Calculated properties

Q: What does rev-vdW-DF2 give for the reaction Al(N(CH3)2)Cl2* → AlCl2* + N(CH3)2* on Al/Cu-terminated η2-CuAl(001) (axes b < c < a) (remark: this method puts whole depositions too far uphill)?
A: The reaction energy for separately adsorbed reactants and products is 0.62 eV.

Q: What does CCSD(T)//ωB97X-D3(BJ) give for gaseous SbCl2(NEtMe) (name: dichloro(ethylmethylamido)antimony) (remark: not checked against measurements)?
A: The ionisation energy (vertical) is 8.77 eV, the adiabatic EA is 1.41 eV and the vertical detachment energy of the anion is 2.78 eV.

Task: estimate the RPBE on r2SCAN geometries result for Pt on Nb's site in NbSi2 (space group P6222) (rich limits set by the pure elements or spontaneous vacancies, ignoring other compounds) (remark: not checked against measurements).
Answer: defect formation energy of dissolved Pt, Nb-rich chemical potentials, bulk Pt reference 1.68 eV and defect formation energy of dissolved Pt, Si-rich chemical potentials, bulk Pt reference 0.10 eV

Task: estimate the r2SCAN+rVV10//rev-vdW-DF2 result for SiH3SiH2 adsorbed on Si-terminated Mo3Si(110) precovered with 5.9 O per nm² (1.35 nm² cell) (remark: the same calculation in rev-vdW-DF2 missed its lab check on clean surfaces; the layer rearranges into a higher form than its reference, and a lower one may exist; an adsorbate has partly split).
Answer: formation energy ΔEf with respect to gaseous SiH4 and H2 -1.93 eV and ΔΔE_ads vs. clean surface (positive = weaker binding) 0.15 eV

Task: estimate the r²SCAN result for an O atom (bonded to 1 In and 3 Zn; 2.56 Å from the defect) at interstitial H (charge -1; as H on metal; nearest metals Zn at 1.7 Å, Zn at 1.7 Å, Zn at 2.6 Å, In at 2.6 Å and In at 3.3 Å) in In-Zn-O in the amorphous phase (In:Zn at. ratio 1:5) (remark: not checked against measurements; a learned potential made the glass; usually not the lowest form at this charge; without the cell's charged background, about 0.2 eV higher per unit of positive charge; with the core hole its sign may differ).
Answer: O 1s XPS binding energy shift (initial-state approximation) referenced to the mean of all O sites in the defect-free film 0.12 eV and initial-state chemical shift of the O 1s XPS binding energy from the same atom's defect-free value -0.28 eV

Q: What does HSE06 ΔSCF on r2SCAN geometries give for an O atom (neighbours Ga at 1.88 Å (which has 4 O), Ga at 1.92 Å (3 O), Ga at 2.01 Å (5 O); 2.69 Å from the defect) at an O vacancy holding one H (charge -1; as H on metal; the missing O was bonded to 2 In and 1 Ga; nearest metals In at 1.9 Å, In at 1.9 Å, Ga at 1.9 Å, In at 3.3 Å and Ga at 3.5 Å) in In-Ga-O in the amorphous phase (In:Ga at. ratio 1:2) (remark: not checked against measurements; a learned potential made the glass; metals trap two of the electrons, and in HSE06 such forms are almost never as stable as charge +1; without the cell's charged background, about 0.2 eV higher per unit of positive charge)?
A: The O 1s core-level binding energy shift relative to the O average in the defect-free film is 0.25 eV.

Task: estimate the ωB97X-D3(BJ) result for the reactant complex of the gas-phase ligand exchange Sc(MeCp)3 + Al(CH3)3 → Sc(MeCp)2(CH3) + Al(MeCp)(CH3)2 (singlet).
Answer: entropy relative to the separated reactants at 298 K and 1 bar -179.0 J/(mol K) and sum of Hirshfeld atomic charges Σq over the fragment from reactant 1 0.33 e

Task: estimate the r2SCAN ΔSCF on r2SCAN+rVV10 geometries result for a surface O atom (bonded to Si, and to Ti of the adsorbate; 0.5 Å below the adsorbate-free surface's top heavy atom; one of 2 alike) beside the adsorbed product of the step O-H* + O-TiI3* → (O)2TiI2* + HI (earlier: TiI4 binds at O-H and loses I as HI) on amorphous SiO2 with a surface OH density of 4.1 nm⁻² (surface concentration Γ = 0.69 nm⁻²) (remark: its lab check passed, but had no case like this; one small patch, and a learned potential made the glass; the surface is metastable, as it has a lower form; the product may have lower forms).
Answer: O 1s core-level binding energy (CLBE, from the surface's pre-adsorption vacuum level, aligned to one measured peak) 537.31 eV, oxygen 1s core-electron binding energy shift (ΔCEBE) from the same level in the substrate -0.90 eV, O 1s CLS in the initial-state approximation, relative to the substrate peak 0.07 eV and core-hole screening contribution to the O 1s BE shift relative to the substrate signal -0.97 eV